Simulation summary

At the DFT (PBEsol) level, a neutral Ge interstitial in SnGeO4 [C2/m] (36-atom cell) shows a calculated width of the largest electronic gap close to EF of 1.549 eV and a calculated E_gap (HOMO-LUMO) of 1.549 eV.
At the DFT (PBEsol) level, LaLuAl2O6 [Imm2] shows a calculated width of the largest electronic gap close to EF of 4.356 eV and a calculated E_gap (HOMO-LUMO) of 4.356 eV.